{"formula": "PdSe2", "sg": "P-3m1", "case": "on the lattice of PdTe2", "xc": "r²SCAN+rVV10", "density of states within about 0.2 eV of the Fermi level [states/eV per atom]": 0.466, "mean Fermi velocity [10⁵ m/s]": 3.787}
{"formula": "Pt3SSe2Te3", "sg": "P3m1, trigonal", "xc": "MS1", "density of states within about 0.2 eV of the Fermi level [states/eV per atom]": 0.290}
{"formula": "PbPtO4", "sg": "Cmmm, orthorhombic", "case": "at the lattice parameters of SnPtO4", "xc": "optB86b-vdW", "density of states within about 0.2 eV of the Fermi level [states/eV per atom]": 0.128}
{"formula": "SrAgLiGe2", "sg": "I-4m2, tetragonal", "case": "at the lattice parameters of SrAgCuGe2", "xc": "AM05", "density of states within about 0.2 eV of the Fermi level [states/eV per atom]": 0.343}
{"formula": "Sc2GaC", "sg": "R3m, rhombohedral", "xc": "r²SCAN+SOC", "density of states within about 0.2 eV of the Fermi level [states/eV per atom]": 0.464, "mean Fermi velocity [10⁵ m/s]": 3.409}
{"formula": "ordered Hf0.5Ti0.5SeTe", "sg": "Pm, monoclinic", "case": "ε_biax = +1.5% in the (100) plane", "xc": "OFR2", "density of states within about 0.2 eV of the Fermi level [states/eV per atom]": 0.304}
{"formula": "SnMoS4", "sg": "Cm, monoclinic", "case": "ε_biax = +3% in the (100) plane", "xc": "TM", "density of states within about 0.2 eV of the Fermi level [states/eV per atom]": 0.337}
{"formula": "BaOsO3", "sg": "Pm-3m, cubic", "case": "at 8 GPa", "xc": "r²SCAN", "density of states within about 0.2 eV of the Fermi level [states/eV per atom]": 0.776}
{"formula": "TiIrGe", "sg": "F-43m, cubic", "xc": "LDA (VWN)", "density of states within about 0.2 eV of the Fermi level [states/eV per atom]": 1.542, "mean Fermi velocity [10⁵ m/s]": 2.177}
{"formula": "ScCo3Al2", "sg": "P4/mmm, tetragonal", "xc": "r²SCAN+rVV10", "density of states within about 0.2 eV of the Fermi level [states/eV per atom]": 0.389}
{"formula": "TaNi5", "sg": "F-43m, cubic", "case": "-2.4% strain applied along the [111] axis", "xc": "GGA-PBEsol", "density of states within about 0.2 eV of the Fermi level [states/eV per atom]": 0.730, "energy relative to the unstrained cell [meV/atom]": 7.024, "uniaxial stress, positive in tension [GPa]": -8.297}
{"formula": "Nb3TiMo4", "sg": "P4/mmm, tetragonal", "xc": "optB86b-vdW", "density of states within about 0.2 eV of the Fermi level [states/eV per atom]": 0.933}
{"formula": "La3N2S", "sg": "P-3m1, trigonal", "xc": "vdW-DF3-opt1", "density of states within about 0.2 eV of the Fermi level [states/eV per atom]": 0.234}
{"formula": "GeSc2STe3", "sg": "R3m, rhombohedral", "xc": "r²SCAN+rVV10", "density of states within about 0.2 eV of the Fermi level [states/eV per atom]": 0.244}
{"formula": "Ta2MnVPt4", "sg": "Cmmm, orthorhombic", "xc": "MS-B86bl", "density of states within about 0.2 eV of the Fermi level [states/eV per atom]": 0.660, "spin polarisation near the Fermi level [%]": -12.28, "largest spin moment on one atom [μB]": 3.227}
{"formula": "ordered In2S0.5Se0.5", "sg": "C2/m, monoclinic", "case": "ε_biax = -1% in the (001) plane", "xc": "AM05", "density of states within about 0.2 eV of the Fermi level [states/eV per atom]": 0.296}
{"formula": "W2Nb2CN3", "sg": "Amm2", "xc": "HISS", "density of states within about 0.2 eV of the Fermi level [states/eV per atom]": 0.197}
{"formula": "Ti2PtPdGa2", "sg": "P-6m2, hexagonal", "xc": "r²SCAN", "density of states within about 0.2 eV of the Fermi level [states/eV per atom]": 0.590}
{"formula": "Cu2Al", "sg": "P-3m1", "xc": "GGA-PBEsol", "density of states within about 0.2 eV of the Fermi level [states/eV per atom]": 0.223}
{"formula": "LuNiAs", "sg": "P63/mmc, hexagonal", "xc": "HSE", "remark": "doubtful", "density of states within about 0.2 eV of the Fermi level [states/eV per atom]": 0.253}
{"formula": "Nb5V", "sg": "Cmmm, orthorhombic", "xc": "HSE", "density of states within about 0.2 eV of the Fermi level [states/eV per atom]": 1.117}
{"formula": "BaCd2", "sg": "Fd-3m, cubic", "xc": "HISS", "density of states within about 0.2 eV of the Fermi level [states/eV per atom]": 0.782}
{"formula": "TiNbGa2As2", "sg": "P4mm, tetragonal", "xc": "HISS", "density of states within about 0.2 eV of the Fermi level [states/eV per atom]": 0.320}
{"formula": "LiO8", "sg": "Cm, monoclinic", "case": "at 1.5 GPa", "xc": "BEEF-vdW", "density of states within about 0.2 eV of the Fermi level [states/eV per atom]": 0.366}